Formula	Space group	Case	Functional	Result
Hf3GeO8	P2	-	HSE06+BSE	lowest direct exciton binding energy 0.689 eV; reflectivity at 589 nm 12.76 %; n(589 nm) 2.111
HfGeO<sub>4</sub>	P4/nbm	-	HSE06+BSE	lowest direct exciton binding energy 0.762 eV; E<sub>X</sub> (lowest bright state) 5.146 eV; onset energy of strong light absorption (abs. coeff. 10/μm) 4.995 eV; reflectivity at 589 nm 12.97 %; n(589 nm) 2.126
As2O3	C2	sheet, 1 layer	HSE06+BSE	lowest direct exciton binding energy 2.449 eV; E<sub>X</sub> (lowest bright state) 3.244 eV
Na2H4InO4Cl	P4/nmm	-	G0W0+BSE	lowest direct exciton binding energy 1.407 eV; E<sub>X</sub> (lowest bright state) 5.271 eV; index of refraction n at a wavelength of 589 nm accounting for electron-hole attraction 1.611
Ga<sub>2</sub>BaB<sub>2</sub>O<sub>7</sub>	R32	-	HSE06+BSE	lowest direct exciton binding energy 1.395 eV; E<sub>X</sub> (lowest bright state) 4.350 eV; onset energy of strong light absorption (abs. coeff. 10/μm) 4.228 eV; reflectivity at 589 nm 6.653 %; n(589 nm) 1.695
ordered Ba0.5Ca0.5Al2O4	Pm	-	HSE06+BSE	lowest direct exciton binding energy 0.830 eV; E<sub>X</sub> (lowest bright state) 5.318 eV; reflectivity at 589 nm 9.451 %; n(589 nm) 1.888
langasite-type Sr<sub>3</sub>Al<sub>3</sub>Si<sub>2</sub>NbO<sub>14</sub>	-	-	HSE06+BSE	lowest direct exciton binding energy 1.760 eV; E<sub>X</sub> (lowest bright state) 3.947 eV; reflectivity at 589 nm 9.115 %; n(589 nm) 1.865
K2BeGeCl6	R3	-	G0W0+BSE	lowest direct exciton binding energy 1.317 eV; E<sub>X</sub> (lowest bright state) 5.008 eV; index of refraction n at a wavelength of 589 nm accounting for electron-hole attraction 1.733
GaSF	R3m	atomically thin sheet, N = 2 layers	HSE06+BSE	lowest direct exciton binding energy 0.564 eV
Ba2Sn3O8	C2/m	-	HSE06+BSE	lowest direct exciton binding energy 0.675 eV; reflectivity at 589 nm 10.72 %; n(589 nm) 1.974
MoTe<sub>2</sub>	P-6m2	atomically thin sheet, 1L	HSE06+BSE	lowest direct exciton binding energy 0.402 eV; E<sub>X</sub> (lowest bright state) 1.089 eV
Cu<sub>2</sub>SiS<sub>2</sub>Se(0 1 0) surface	Imm2	film thickness 5.5 Å	HSE06+BSE	lowest direct exciton binding energy 0.685 eV; E<sub>X</sub> (lowest bright state) 0.997 eV
ScCl<sub>2</sub>Br	C2/m	-	HSE06+BSE	lowest direct exciton binding energy 1.284 eV; E<sub>X</sub> (lowest bright state) 3.677 eV; index of refraction n at a wavelength of 589 nm accounting for electron-hole attraction 2.141
SiP	R-3m	atomically thin sheet, 1L	HSE06+BSE	lowest direct exciton binding energy 0.523 eV; E<sub>X</sub> (lowest bright state) 2.617 eV
Bi<sub>2</sub>O<sub>2</sub>BrI	P4mm	atomically thin sheet, 1L	HSE06+BSE	lowest direct exciton binding energy 0.588 eV; E<sub>X</sub> (lowest bright state) 2.278 eV
PbI<sub>2</sub>	P3m1	atomically thin sheet, 1L	HSE06+BSE	lowest direct exciton binding energy 0.847 eV; E<sub>X</sub> (lowest bright state) 2.947 eV
MgCN2	R-3m	-	G0W0+BSE	lowest direct exciton binding energy 1.297 eV; index of refraction n at a wavelength of 589 nm accounting for electron-hole attraction 1.797
hexagonal BN	-	atomically thin sheet, 1L	HSE06+BSE	lowest direct exciton binding energy 2.022 eV; E<sub>X</sub> (lowest bright state) 3.596 eV
CaBiSbO6	P312	-	G0W0+BSE	lowest direct exciton binding energy 0.933 eV; E<sub>X</sub> (lowest bright state) 3.443 eV; index of refraction n at a wavelength of 589 nm accounting for electron-hole attraction 2.007
ZnBeS<sub>2</sub>(11-20) surface	Cm	film thickness 3.6 Å	HSE06+BSE	lowest direct exciton binding energy 1.506 eV; E<sub>X</sub> (lowest bright state) 3.391 eV
InSbSe<sub>3</sub>	P3m1	atomically thin sheet, 1L	HSE06+BSE	lowest direct exciton binding energy 0.332 eV; E<sub>X</sub> (lowest bright state) 1.476 eV
16H polytype of CdI<sub>2</sub>	P6<sub>3</sub>mc	atomically thin sheet, 1L	HSE06+BSE	lowest direct exciton binding energy 1.141 eV; E<sub>X</sub> (lowest bright state) 2.957 eV
BiSeBr	P6<sub>3</sub>mc	atomically thin sheet, N = 2 layers	HSE06+BSE	lowest direct exciton binding energy 0.350 eV; E<sub>X</sub> (lowest bright state) 1.809 eV
Cd<sub>2</sub>MgSe<sub>3</sub>(0 1 0) surface	Imm2	film thickness 6.4 Å	HSE06+BSE	lowest direct exciton binding energy 0.791 eV; E<sub>X</sub> (lowest bright state) 1.984 eV